formula & space group & system & theory & remark & result \\
\hline
Si(001)-(2×1):H at an in-plane strain of +1.5% & - & reaction H* + H* → H2(g) (recombinative desorption) with one atom from each of two neighbouring top atoms that aren't dimerised (SiH-H and SiH-H), periodic surface cell, 2.44 nm² & transition-state theory on rev-vdW-DF2//r²SCAN+rVV10 & r2SCAN+rVV10 missed its lab check on barriers; a lower path may exist & common logarithm of the reaction rate constant over the barrier (s⁻¹) at T = 400 °C -4.0; common logarithm of the reaction rate constant over the barrier (s⁻¹) at T = 600 °C 0.5; common logarithm of the reaction rate constant over the barrier (s⁻¹) at T = 800 °C 3.3; common logarithm of the reaction rate constant over the barrier (s⁻¹) at T = 1000 °C 5.3 \\
asymmetric coincidence-site-lattice boundary Σ23 (5 $\bar{1}$4 3)/($\bar{5}$ $\bar{1}$3 6) in bcc Mo, misoriented by 40.5°, with interstitial C & - & site ranked 8 of 82 by stability with a machine-learned interatomic potential (1 = most stable), 0.66 solute atoms/nm² & r2SCAN & - & nearest-neighbour C–Mo spacing (minimum) 2.03 Å; Bader-analysis charge state of the carbon solute (negative = electrons gained) -1.56 e; V$_{Vor}$ of solute C 9.3 Å³ \\
e + CHFBrI → I + CHFBr+ + 2e (dissociative ionization, gas phase) & - & - & CCSD(T)//ωB97X-D3(BJ) & - & thermochemical threshold E$_{th}$(0 K) 10.36 eV \\
gaseous IrCl4⁺ & - & singlet, cation of: iridium tetrachloride & ωB97M-V//ωB97X-D3(BJ) & - & singlet–triplet electronic energy gap (E$_T$ − E$_S$) 0.48 eV \\
gas-phase reaction cymene → cyclo[C(CH3)CHCHC(CHCH3)CHCH] + CH3 & - & cymene: p-cymene & a collision-limit estimate on ωB97M-V//PBE0-D3(BJ) with Lindemann falloff & not checked against measurements & log10 of the upper-bound first-order rate constant (s⁻¹) at 300 °C under 100 Pa of N$_2$ -10.2 \\
amorphous HfO$_2$ with a surface OH density of 6.7 nm⁻² & - & surface O atom (bonded to 2 Hf, and to Mo of the adsorbate; 1.7 Å below the adsorbate-free surface's top heavy atom) beside intact adsorbed MoOCl4, coverage 0.84 × 10¹⁴ cm⁻² & PBEsol ΔSCF on r²SCAN+rVV10 geometries & its lab check passed, but had no case like this; one small patch, and a learned potential made the glass; at best metastable, as a reacted form is lower; a bond of the surface opens & O 1s XPS binding energy referred to the vacuum level of the surface before adsorption and calibrated to a single measured peak 535.77 eV; binding energy offset of the oxygen 1s photoemission peak from the substrate's own peak 1.26 eV \\
gas-phase reaction Rh(hfac)(CO)2 → Rh(hfac)(CO) + CO & - & hfac: hexafluoroacetylacetonato & ωB97M(2)//PBE0-D3(BJ) & not checked against measurements & bond dissociation enthalpy at 298 K 225.4 kJ/mol \\
AlN (wurtzite), Ca content 8.33% and Hf content 8.33% of cation sites & - & (0001) film, equibiaxial strain +2%, one SQS realization, cell contents Al$_{40}$Ca$_4$Hf$_4$N$_{48}$ & r²SCAN+rVV10 & - & effective coordination number of nitrogen 3.7; average first-shell bond length of N 1.934 Å \\
(101) surface of α-cristobalite SiO$_2$ with 4.9 Q³ silanols/nm² & - & band of the O-H stretch of weakly hydrogen-bonded OH bonded to Hf and Si (one mode per cell) at the reacting site after the step O-HfCl3* + N2H4 → O-HfCl2(NHNH2)* + HCl (earlier: HfCl4 binds at O-H and loses Cl as HCl), supercell cross-section 1.6 nm² & PBEsol & the product may have lower forms & ⟨d⟩ of the stretching bonds 0.989 Å \\
reaction In(SH)(g) + e⁻ → In(g) + SH⁺(g) + 2e⁻ & - & - & ωB97M-V//ωB97X-D3(BJ) & not checked against measurements & thermochemical threshold E$_{th}$(0 K) 13.58 eV \\
Mo(HBr)N(ads) on β-Mo$_2$N(001) (Mo/N-term.) & - & - & rev-vdW-DF2 & - & shortest molybdenum-molybdenum bond from adsorbate to surface 2.43 Å; nearest-neighbour N_ads–Mo_surf distance 2.08 Å; d_Mo–Br of the adsorbed species 2.63 Å; d_Br–H of the adsorbed species 1.48 Å; d_Mo–N of the adsorbed species 1.83 Å \\
monoclinic ZrO2 & P21/c & W on Zr's site, net spin 2 μB at charge 0 and 3 μB at charge -1 & HISS & such values missed their lab check & structural relaxation energy of the q = 0 state from the atomic positions of the q = -1 state 1.42 eV; Huang–Rhys factor on the q = 0 potential energy surface, starting from the q = -1 structure 37; effective phonon frequency ħΩ for charge state 0 in the 0/-1 configuration coordinate diagram 34 meV; effective phonon frequency ħΩ for charge state -1 in the 0/-1 configuration coordinate diagram 27 meV \\
H:Si$_{0.5}$Ge$_{0.5}$(100)-(2×1) with both atoms of every dimer singly H-terminated & - & C atom (in C3H7O2; bonded to 2 H and 2 C) of reacted EtCOOH (turned into C3H7O2 (with H from the slab, on Si)), coverage 0.82 × 10¹⁴ cm⁻² & HSE06 ΔSCF on r²SCAN+rVV10 geometries & one random arrangement of the alloy; other products may be lower & C 1s XPS binding energy referred to the vacuum level of the surface before adsorption and calibrated to a single measured peak 289.89 eV \\
gas-phase dissociative ionization e⁻ + BMe(OEt) → B(OEt) + CH3⁺ + 2 e⁻ & - & - & B2GP-PLYP-D3(BJ)//ωB97X-D3(BJ) & not checked against measurements & thermochemical threshold E$_{th}$(0 K) 12.16 eV \\
adsorbed CH$_2$CHC on Al-terminated Al$_3$Ti(110) & - & - & r²SCAN+rVV10//rev-vdW-DF2 & the same calculation in rev-vdW-DF2 missed its lab check & formation energy with CH$_4$(g) and H$_2$(g) as reference states 3.75 eV \\
the gas-phase dissociative ionization e⁻ + ZnCl2(CO) → ZnCl(CO)⁺ + Cl + 2 e⁻ & - & - & B2GP-PLYP-D3(BJ)//ωB97X-D3(BJ) & not checked against measurements & thermochemical threshold E$_{th}$(0 K) 11.50 eV \\
amorphous InGaZnO_x (In/Ga/Zn molar ratio 3/1/1) & - & O atom (neighbours Zn at 1.89 Å (which has 3 O), Zn at 1.97 Å (4 O), Zn at 2.04 Å (4 O), Zn at 2.12 Å (4 O); 3.14 Å from the defect) at an O vacancy (charge +2; the missing O was bonded to 1 In and 3 Zn; nearest metals Zn at 2.2 Å, Zn at 2.6 Å, In at 2.7 Å, Zn at 2.7 Å and Zn at 3.3 Å) & LAK ΔSCF on r²SCAN geometries & not checked against measurements; a learned potential made the glass; without the cell's charged background, about 0.2 eV higher per unit of positive charge & O 1s core-level binding energy shift relative to the O average in the defect-free film 0.76 eV \\
Al$_3$Hf & I4/mmm, #139 & randomly distributed substitutional Al on Hf sites, DO22 structure, 6.2 defects/100 lattice sites = 25% of Hf positions, stationary atoms, avg. over all directions & PBEsol + Kubo-Greenwood & not checked against measurements & residual resistivity ρ$_0$ 96.8 micro-ohm cm; ratio of residual resistivity ρ$_0$ to defect content 15 μΩ cm per % of sites \\
F on O's site in amorphous In-Ga oxide (In:Ga = 1:5) & - & at an O site originally bonded to Ga at 1.80 Å, Ga at 1.85 Å, Ga at 1.95 Å & DD-PBE0 & a learned potential made the glass; not checked against measurements; one site in one model & reaction energy for filling the oxygen vacancy with ½F$_2$ (charge state 0 → +1, Fermi level at the CBM, negative if favorable) -3.22 eV; reaction energy for filling the oxygen vacancy with ½F$_2$ (charge state +2 → +1, Fermi level at the CBM, negative if favorable) -6.18 eV \\
CdTe & F-43m & perfect 60° dislocation, Burgers vector 1/2⟨110⟩, line along ⟨110⟩, glide plane (111), lowest core structure found, dipole array with cores 22 Å apart & r2SCAN & not checked against measurements; a split core, whose energy depends on the cell & E/L (core + elastic), Cd/Te core average 0.537 eV/Å \\
(CH3)2NNH2(a) → CH3N(CH2)NH2(a) + H(a) on the W(110) facet & - & - & rev-vdW-DF2 & this method missed its lab check & energy barrier for the surface reaction from the adsorbed initial state 0.47 eV; saddle-point energy with respect to the gaseous reactant -1.41 eV \\
gas-phase reaction Nb(NMe2)5 → NbH(NMe2)4 + MeN=CH2 & - & - & transition-state theory on PBE0-D3(BJ) & not checked against measurements; the saddle lies below the separated products & decadic logarithm of k∞ in s⁻¹ at a temperature of 200 °C -4.2; decadic logarithm of k∞ in s⁻¹ at a temperature of 300 °C -1.1; decadic logarithm of k∞ in s⁻¹ at a temperature of 400 °C 1.0 \\
clean ruthenium (0001) surface & - & reaction Ru(C6H6)(chd) → C12H13Ru* + H* (by C-H scission; Ru(C6H6)(chd) = (benzene)(1,3-cyclohexadiene)ruthenium) at a full inhibitor layer of butanethiol (bound by BuSH → C4H9S* + ½ H2; 5.7 per nm²), 1.57 nm² supercell, gas pressure 10 Pa & transition-state theory on optB88-vdW//r²SCAN+rVV10 & not checked against measurements; a surface atom is drawn up, over an unknown barrier; from a constrained structure, not a true saddle; the final products' energy is unknown; with estimated vibrations & log10 of the site-normalised net rate (s⁻¹) at 150 °C, parallel reactions not considered -75.5; log10 of the site-normalised net rate (s⁻¹) at 250 °C, parallel reactions not considered -61.3; log10 of the site-normalised net rate (s⁻¹) at 350 °C, parallel reactions not considered -51.6 \\
reaction CF$_3$CH$_2$CHF$_2$(g) + e⁻ → CHF$_2$CH$_2$(g) + CF$_3$⁺(g) + 2e⁻ & - & parent molecule: 1,1,1,3,3-pentafluoropropane & r²SCAN-D4//ωB97X-D3(BJ) & - & thermochemical threshold E$_{th}$(0 K) 12.99 eV \\
amorphous InGaZnO_x (In/Ga/Zn molar ratio 1/2/1) & - & In atom (bonded to 6 O; 3.54 Å from the defect) at interstitial H (charge +1; as a hydroxyl; nearest metals Ga at 2.5 Å, Ga at 2.5 Å, In at 2.6 Å, Ga at 2.9 Å and Ga at 3.3 Å) & HSE06 on r²SCAN geometries & such values missed their lab check, which had only other elements; a learned potential made the glass & ¹¹⁵In NQCC (C_Q) 197 MHz \\
dissociative electron attachment to gas-phase SiHI yielding I⁻ and SiH & - & - & CCSD(T)//ωB97X-D3(BJ) & not checked against measurements & thermochemical threshold E$_{th}$(0 K) 0.00 eV \\
cuprite (Cu$_2$O) & - & interstitial zinc diffusion, path: the lowest for long-range travel, charge 0 & r2SCAN & a rival form or path lies close; not checked against measurements & migration barrier at a hydrostatic volumetric strain of -1.5% 0.777 eV; migration barrier at a hydrostatic volumetric strain of +1.5% 0.675 eV; activation energy for migration in the most favorable orientation, (001) biaxial strain of -2% 0.760 eV; activation energy for migration in the most favorable orientation, (001) biaxial strain of +2% 0.717 eV; E$_m$ under [110] uniaxial stress at -1% strain (most favourable orientation) 0.690 eV; E$_m$ under [110] uniaxial stress at +1% strain (most favourable orientation) 0.684 eV \\
monoclinic As$_2$Se$_3$ & P2$_1$/c, #14 & indium replacing arsenic, occupying the 4e lattice site, which has 3 selenium nearest neighbours at 2.42 Å on average, with atoms exchanged with the pure elemental phases & rev-vdW-DF2 with HSE06 band edges & not checked against measurements & defect formation energy E^f for a mid-gap Fermi level -0.24 eV; most stable charge state with the Fermi level at midgap 0.00 e \\
gas-phase reaction H2O + Si(OCH3)(OSiH3)3 → CH3OH + Si(OH)(OSiH3)3 & - & second reactant: a molecular model of a methoxy group; surface modeled: silica & r²SCAN-D4//ωB97X-D3(BJ) & not checked against measurements & H(TS) − H(separated reactants) at 298 K on the singlet (S = 0) surface 71.7 kJ/mol \\
the aqueous reaction H3PO4 + Si(OH)3(OSiF(OH)2) → SiF(OH)2(OP(O)(OH)2) + Si(OH)4 & - & undissociated molecules at 1 mol/L in pure water, no explicit solvent & PBE0-D3(BJ)/SMD//B3LYP-D4 & checked against only a few measurements & ΔG at 25 °C 15.3 kJ/mol \\
surface step IrCl3* + B* → IrCl2* + BCl* on the (111) face of iridium & - & - & r²SCAN+rVV10//rev-vdW-DF2 & the same calculation in rev-vdW-DF2 missed its lab check & activation energy relative to the separately adsorbed reactants 0.75 eV \\
one excess Ba atom in hydrogenated a-SiN at 20 at.% H & - & net charge +1, mean of per-cell minimum-energy sites & r2SCAN & the glass is a bond-switching model; charge or spin leaves the guest in some cells & atoms-in-molecules (AIM) charge on Ba 1.52 e; total spin moment M$_{tot}$ 1 μB \\